{"compound": "In3AlP3As", "space_group": "Amm2, orthorhombic", "method": "BEEF-vdW", "E_f [eV per atom]": -0.3}
{"compound": "NbSn2PtTe8", "space_group": "P3m1, trigonal", "method": "vdW-DF2", "remark": "doubtful: it includes the strain energy of another functional's geometry", "E_f [eV per atom]": -0.1}
{"compound": "La3Co2O7", "space_group": "I4/mmm, tetragonal", "method": "r2SCAN", "E_f [eV per atom]": -2.8}
{"compound": "Ti5Nb", "space_group": "P6/mmm", "method": "HSE06", "remark": "doubtful: it includes the strain energy of another functional's geometry", "E_f [eV per atom]": 0.1}
{"compound": "Cu3Sc3SiSe8", "space_group": "P-4, tetragonal", "method": "r2SCAN", "E_f [eV per atom]": -1.0}
{"compound": "Si4AsN3O2", "space_group": "P1, triclinic", "system": "P1 configuration, 42% heteroatomic pairs", "method": "HSE06", "E_f [eV per atom]": -1.3}
{"compound": "C2N2S4", "space_group": "P21/c, monoclinic", "method": "optB86b-vdW", "remark": "doubtful: it includes the strain energy of another functional's geometry", "E_f [eV per atom]": 0.3}
{"compound": "Ba4Sn2Bi5", "space_group": "P2/m, monoclinic", "method": "HSE06", "remark": "doubtful: it includes the strain energy of another functional's geometry", "E_f [eV per atom]": -0.8}
{"compound": "Ag3AuS2", "space_group": "R32, rhombohedral", "method": "SG4", "E_f [eV per atom]": 0.0}
{"compound": "Ca2Ni4AgSb3", "space_group": "P-4m2", "method": "MS1", "remark": "doubtful: it includes the strain energy of another functional's geometry", "E_f [eV per atom]": -0.5}
{"compound": "Cd3InTa2Pd18", "space_group": "I4mm, tetragonal", "method": "SOGGA11", "remark": "doubtful: it includes the strain energy of another functional's geometry", "E_f [eV per atom]": -0.4}
{"compound": "AgBi2Sb", "space_group": "Pmmm, orthorhombic", "method": "r2SCAN", "E_f [eV per atom]": 0.2}
{"compound": "CdAg3", "space_group": "C2/m", "method": "r2SCAN", "E_f [eV per atom]": 0.0}
{"compound": "HfZrTi2As2", "space_group": "Cmmm, orthorhombic", "method": "HSE06", "remark": "doubtful: it includes the strain energy of another functional's geometry", "E_f [eV per atom]": -1.1}
{"compound": "CaLa3Te4", "space_group": "Cmmm, orthorhombic", "method": "PBEsol", "E_f [eV per atom]": -1.6}
{"compound": "B4NP2Sb", "space_group": "Pmm2, orthorhombic", "method": "PBEsol", "E_f [eV per atom]": 0.1}
{"compound": "HfPt3Si4", "space_group": "Pm, monoclinic", "method": "vdW-DF-cx", "remark": "doubtful: it includes the strain energy of another functional's geometry", "E_f [eV per atom]": -0.6}
{"compound": "AgCr4MnSe8", "space_group": "F-43m, cubic", "method": "r2SCAN", "remark": "doubtful: it includes the strain energy of another functional's geometry", "E_f [eV per atom]": -0.8}
{"compound": "LuInO3", "space_group": "R3c, rhombohedral", "method": "HSE06", "E_f [eV per atom]": -2.6}
{"compound": "MgRh4Al3", "space_group": "Cmmm, orthorhombic", "method": "BLYP", "remark": "doubtful: it includes the strain energy of another functional's geometry", "E_f [eV per atom]": -1.0}
{"compound": "BaScGa2O6", "space_group": "R-3", "method": "OFR2", "E_f [eV per atom]": -2.3}
{"compound": "NiTa2O6", "space_group": "Cmmm", "method": "r2SCAN", "remark": "not the ground state", "E_f [eV per atom]": -2.7}
{"compound": "FeAs3O7", "space_group": "C2221", "method": "AM05", "remark": "not the ground state", "E_f [eV per atom]": -1.0}
{"compound": "ZrNbC2", "space_group": "P-3m1", "method": "MS1", "E_f [eV per atom]": -0.7}
{"compound": "Ti2PtSe6", "space_group": "C2/m, monoclinic", "method": "rVV10", "E_f [eV per atom]": -0.8}
{"compound": "V2MoFe", "space_group": "Fm-3m, cubic", "method": "RPA@r2SCAN", "E_f [eV per atom]": -0.1}
{"compound": "CeFe2Al3", "space_group": "P6/mmm", "method": "LDA", "remark": "not the ground state; doubtful", "E_f [eV per atom]": -0.3}
{"compound": "Hf2Ti4AgSb", "space_group": "Pm, monoclinic", "method": "r2SCAN", "E_f [eV per atom]": -0.2}
{"compound": "K2PdSe2", "space_group": "Cmc21, orthorhombic", "method": "LDA", "remark": "doubtful: it includes the strain energy of another functional's geometry", "E_f [eV per atom]": -0.9}
{"compound": "Y2LaScS6", "space_group": "C2/m", "method": "r2SCAN", "remark": "doubtful: it includes the strain energy of another functional's geometry", "E_f [eV per atom]": -2.3}
{"compound": "MgGe2ZnO4", "space_group": "Pmm2, orthorhombic", "method": "HSE06+D3(BJ)", "remark": "doubtful: it includes the strain energy of another functional's geometry", "E_f [eV per atom]": -1.4}
{"compound": "SrAg2SnSe4", "space_group": "I-42m, tetragonal", "method": "PET-OMat-S (machine-learned potential)", "E_f [eV per atom]": -0.7}